First-principles data

Crystal	Space group	Case	Theory	Remark	Isotropic ²⁷Al hyperfine coupling a [MHz]	Axial ²⁷Al hyperfine coupling b (A∥ = a + 2b) [MHz]
corundum (alumina)	-	vacancy–gallium complex (V_Al–Ga_Al), charge -2, spin 1/2, about C1 symmetry, nucleus: Al with 6 O at 1.86 to 1.94 Å, 1.89 Å from the atom with the most spin	r²SCAN on HSE06 geometries	the isotropic part lacks core polarization	-19.0	0.87
wurtzite AlN	P63mc	Ga on Al's site next to S on N's site, charge 0, spin 1/2, about Cs symmetry, nucleus: Al with 4 N at 1.87 to 1.90 Å, 4.93 Å from the atom with the most spin, mean of 2 alike	PBEsol on HSE06 geometries	the isotropic part lacks core polarization	37.0	0.97